First-principles data

Task: estimate the r²SCAN result for TiRePdAl (F-43m, No. 216).
Answer: ρ_calc 10.47 g/cc, E_coh per atom 5.53 eV per atom and DOS(E_F) 0.133 per eV per atom

Task: estimate the vdW-DF-cx result for TlSmS2 (R-3m, No. 166).
Answer: ρ_calc 6.58 g/cc and energy relative to competing phases -10 meV/atom